Simulation summary

| Formula | Space group | System | Theory | Remark | Result |
|---|---|---|---|---|---|
| hydroxylated α-Al2O3(0001) slab bearing 15.3 bridging OH per square nanometer of surface | - | band of the bend of OH bonded to two Al (mixed with the bend of OH bonded to two Al and Mo; the 2nd highest in wavenumber of 4 such; 5 modes per cell) at the reacting site after the step O-H* + O-MoF5* → (O)2MoF4* + HF (earlier: MoF6 binds at O-H and loses F as HF), simulation cell of 1.4 nm² | r²SCAN+rVV10 | such values missed their lab check in r2SCAN+rVV10; the product may have lower forms | harmonic wavenumber of the band's lowest mode 864 cm-1; harmonic wavenumber of the band's highest mode 962 cm-1; harmonic wavenumber (as seen by a field normal to the surface) 919 cm-1; harmonic wavenumber (as seen by a field parallel to the surface) 930 cm-1 |
| bare (0001) face of ruthenium | - | MoO2Cl2 adsorbed on a full inhibitor layer of butanethiol (bound by BuSH → C4H9S* + ½ H2; 5.7 per nm²), supercell area of 1.57 nm² | optB88-vdW//r²SCAN+rVV10 | not checked against measurements; it binds more strongly between the inhibitors | molecular adsorption energy (negative if bound) -0.76 eV |
| ion-pair production in the gas phase (e + AuCl(C2H4) → Au(C2H4)⁺ + Cl⁻ + e) | - | - | PBE0-D3(BJ)//ωB97X-D3(BJ) | not checked against measurements | thermochemical threshold energy at 0 K 7.75 eV |
| La2Cu2In | P4/mbm | r2SCAN-relaxed structure | r²SCAN | - | ballistic conductance per area (across the (001) plane) 0.469 ×10¹⁵ S/m²; ballistic conductance per area (across the (100) plane) 0.366 ×10¹⁵ S/m²; ballistic conductance per area (across the (110) plane) 0.355 ×10¹⁵ S/m²; ballistic conductance per area (across the (101) plane) 0.469 ×10¹⁵ S/m²; ballistic conductance per area (across the (111) plane) 0.464 ×10¹⁵ S/m² |